Calculated properties

Formula; Case; Functional; Remark; Result
O vacancy complexed with added hydrogen near the interface of a HfO2 film with its Si(001) substrate; in amorphous HfO2, 1.1 Å from interface 1, where the upper (001) face of Si meets HfO2; r²SCAN; "one site in one model; a metastable level in HSE06; includes a wider rearrangement of the stack; its depth differs with its charge; the same calculation in HSE06 missed its lab check"; trap energy E_T − E_V for the 0/-1 transition, referenced to the Si valence band 0.39 eV
antimony on the silicon site near the Si4O5N2/silicon(001) interface; interface 2, depth 1.2 Å into a-Si4O5N2, CN(N) = 1, CN(O) = 3; r²SCAN; "one site in one model; not converged with the cell's size; the same calculation in HSE06 missed its lab check"; "trap energy E_T − E_V for the +1/0 transition, referenced to the Si valence band 0.52 eV; trap energy E_T − E_V for the 0/-1 transition, referenced to the Si valence band 0.74 eV"
N on Si's site near the interface of SiO2 on Si(001) (model 3); 3.9 Å into the Si from interface 1; TASK; "one site in one model; one charge is only metastable; the same calculation in HSE06 missed its lab check"; trap energy E_T − E_V for the +1/0 transition, referenced to the Si valence band -0.37 eV
an N vacancy near the interface of Si3N4 on Si(111); 4.5 Å into the amorphous Si3N4 from interface 1, at a site bonded to 3 Si; r²SCAN; "one site in one model; a metastable level in HSE06; the same calculation in HSE06 missed its lab check"; trap energy E_T − E_V for the +1/0 transition, referenced to the Si valence band 0.24 eV
interstitial O near the interface of HfO2/SiO2 on Si(110); 0.0 Å into the amorphous SiO2 from interface 1, the upper (110) face of Si against SiO2, bonded to 2 Si at charge +2, bonded to 2 Si at charge 0; TASK; "one site in one model; one charge is only metastable; its rebonding leaves an atom further out short of a bond; a charge may be bound only by the small cell; the same calculation in HSE06 missed its lab check"; trap energy E_T − E_V for the +2/0 transition, referenced to the Si valence band -0.99 eV
interstitial hydrogen near the interface between Si2N2O and Si(001); depth of 0.1 Å in amorphous Si2N2O from interface 2, 1 N neighbor(s) in charge state +1, 1 Si neighbor(s) in charge state -1; r²SCAN; "one site in one model; one charge is only metastable; its depth differs with its charge; the same calculation in HSE06 missed its lab check"; trap energy E_T − E_V for the +1/0 transition, referenced to the Si valence band 1.12 eV